First-principles data

crystal, system, method, remark, result
clean (110) surface of NiAl, "surface Ni atom (bonded to 6 Al and 4 Ni, and to Cl of the adsorbate; 0.1 Å below the adsorbate-free surface's top heavy atom; one of 4 alike) beside reacted PCl3 (split into P (on Al and Ni) and 3 × Cl (on Al and Ni)), adsorption density 1.08 nm⁻²", PBEsol ΔSCF on r2SCAN+rVV10 geometries, "its lab check passed, but had no case like this; other products may be lower", "core-level Ni 2p3/2 binding energy (from the Fermi level, calibrated to one measured line) 852.50 eV; core-level Ni 2p3/2 binding-energy shift (relative to the substrate's own line) -0.37 eV"
clean NiSi(010) surface (indexed in Pnma with b as the shortest axis), "surface Ni atom (bonded to 4 Si, and to C and Al of the adsorbate; 0.3 Å above the adsorbate-free surface's top heavy atom) beside intact adsorbed AlMe2Cl, adsorption density 0.89 nm⁻²", r2SCAN ΔSCF on r2SCAN+rVV10 geometries, "its lab check passed, but had no case like this; the thin slab distorts; the surface is metastable, as it has a lower form; its calibration, in a metal, may not carry over; at best metastable, as a reacted form is lower", "core-level Ni 2p3/2 binding energy (from the Fermi level, calibrated to one measured line) 853.13 eV"